Simulation summary

Formula & Space group & Method & ħω_p of the lowest plasmon (most conductive polarisation or polarisation average) [eV] \\
\hline
Bi1 Cu1 & Pmma & r2SCAN, for the best-conducting or the mean polarisation & 13.16 \\